- trigonal SrBe₂As₂ in No. 164: r2SCAN (remark: doubtful: two programs disagree under PBEsol) cell parameter along the c axis 7.101 Å
- rhombohedral Ag₃K₂RbSb₂ in No. 166: PBEsol (remark: doubtful) mean electronic dielectric constant ε∞ 9.140, isotropically averaged refractive index n(λ → ∞) 3.023
- orthorhombic In₂RhIr in No. 47: r2SCAN length of lattice vector a 3.105 Å, b 3.440 Å, cell parameter along the c axis 6.217 Å, volumetric mass density 13.12 g/cm³, average nearest-neighbour interatomic distance 2.788 Å
- HfPt4Se9Te in P3m1: r2SCAN+D3(BJ) enthalpy of formation -0.60 eV per atom
- cubic InIrRuHf in No. 216: LDA mean atomic volume 16.1 Å3/atom
- tetragonal ordered Ba₀.₅Ca₀.₅Sr₂InO in No. 139: r2SCAN+D3(BJ) near-Fermi-level density of states (DOS, window half-width ≈ 0.2 eV) 0.736 states/eV per atom
- tetragonal ordered Cs₀.₂₅K₀.₂₅Rb₀.₅LiTe in No. 107, +1.5% biaxial strain in the (001) plane: PET-OMat-S (machine-learned potential) elastic strain energy 1.435 meV/atom, mean in-plane stress (negative in compression) 0.462 GPa
- tetragonal Ag₄Zr in No. 87: r2SCAN (remark: doubtful: the k-mesh, or the interpolation on it, may be too coarse) length of lattice vector a 6.636 Å, cell parameter along the c axis 4.080 Å
- tetragonal AlZn₂MgCa in No. 119, +1.5% biaxial strain in the (001) plane, other dimensions held: r2SCAN near-Fermi-level density of states (DOS, window half-width ≈ 0.2 eV) 0.464 states/eV per atom, elastic strain energy 3.377 meV/atom, mean in-plane stress (negative in compression) 1.674 GPa
- cubic TaAlBa₂O₆ in No. 225: WC electron band mass 0.84 m_0
- cubic ZnPdPtZr in No. 216: HSE06 calculated energy band gap 0.00 eV
- monoclinic GaAuAg₂F₆ in No. 12: HSE06 (remark: without LO-TO splitting) highest Γ-point phonon frequency 563 1/cm